When a short-circuited Ru(0001)/Hf₀.₅Zr₀.₅O₂(001)/Ru(0001) capacitor with a polar Pca2_1 film (8 cation planes thick, ordered alloy, hcp Ru strained to fit the film, abrupt single-domain model, polarization counted from cubic fluorite, polarized from bottom to top, with one O moved from the film's outermost layer into the electrode at the bottom interface, one per 79 Å², neutral cell) is calculated with r2SCAN+rVV10 (remark: not checked against measurements; the electrode is strained by up to 5.9%), the distance of the closest zirconium atom from the vacancy site in the optimised geometry is 2.35 Å, the distance of the closest ruthenium atom from the vacancy site in the optimised geometry is 1.93 Å, the distance of the closest oxygen atom from the vacancy site in the optimised geometry is 2.09 Å, the distance of the closest hafnium atom from the vacancy site in the optimised geometry is 2.15 Å, the nearest Ru distance from the moved O, relaxed geometry is 1.99 Å and the distance from the moved O to the nearest O (after relaxation) is 2.34 Å.
We ran r2SCAN+rVV10 on a short-circuited Cu(111)/Hf₀.₅Zr₀.₅O₂(001)/Cu(111) capacitor with a polar Pca2_1 film (8 cation planes thick, ordered alloy, fcc Cu strained to fit the film, abrupt single-domain model, polarization counted from cubic fluorite, polarized from bottom to top, with one O moved from the film's outermost layer into the electrode at the top interface, one per 79 Å², neutral cell) (remark: not checked against measurements) and found that its distance of the closest zirconium atom from the vacancy site in the optimised geometry is 2.12 Å, its distance of the closest oxygen atom from the vacancy site in the optimised geometry is 2.08 Å, its distance of the closest hafnium atom from the vacancy site in the optimised geometry is 2.25 Å, its distance from the moved O to the nearest O (after relaxation) is 2.90 Å and its nearest Cu distance from the moved O, relaxed geometry is 1.91 Å.